Calculated properties

Calculations on TaNbWMo (P4mm) with WC yield a mean density of states in a window of roughly ±0.2 eV centred on EF of 0.605 states/eV per atom and an average band velocity magnitude at EF of 7.187 10⁵ m/s.
Calculations on PdCuGa2 (Fm-3m) with hybrid DFT (HSE06) yield a mean density of states in a window of roughly ±0.2 eV centred on EF of 0.166 states/eV per atom and an average band velocity magnitude at EF of 14.90 10⁵ m/s.
Calculations on PdAuZn (I4mm) (biaxial ε∥ = +2.25%, (001) plane) with hybrid DFT (HSE06) yield a mean density of states in a window of roughly ±0.2 eV centred on EF of 0.288 states/eV per atom, an average band velocity magnitude at EF of 10.03 10⁵ m/s, an E_strained − E_unstrained of 4.503 meV/atom and an average in-plane stress (tensile positive) of 1.923 GPa.
With vdW-DF-cx, we obtain for 1T-NbSe2 (P-3m1) (uniaxially strained by +0.75% along [1-100]) a mean density of states in a window of roughly ±0.2 eV centred on EF of 0.605 states/eV per atom, an average band velocity magnitude at EF of 4.569 10⁵ m/s, an E_strained − E_unstrained of 0.629 meV/atom and a uniaxial tensile stress (negative in compression) of 0.831 GPa.
Calculations on VRe2 (I4/mmm) with HISS yield a mean density of states in a window of roughly ±0.2 eV centred on EF of 0.453 states/eV per atom and an average band velocity magnitude at EF of 8.029 10⁵ m/s.
With hybrid DFT (HSE06), we obtain for ZrInSe (P4/nmm) a mean density of states in a window of roughly ±0.2 eV centred on EF of 0.331 states/eV per atom.
Calculations on YMoB4 (P6/mmm) with DFT (PBEsol) yield a mean density of states in a window of roughly ±0.2 eV centred on EF of 0.291 states/eV per atom, a modulus of rigidity (Hill average) of 205.4 GPa, a polycrystalline Young's modulus (Hill) of 478.5 GPa, a single-crystal elastic constant C11 of 520.7 GPa, a single-crystal elastic constant C12 of 76.05 GPa and a single-crystal elastic constant C13 of 132.2 GPa.
With LAK, we obtain for CuIn2 (Fm-3m) a mean density of states in a window of roughly ±0.2 eV centred on EF of 0.345 states/eV per atom and an average band velocity magnitude at EF of 12.74 10⁵ m/s.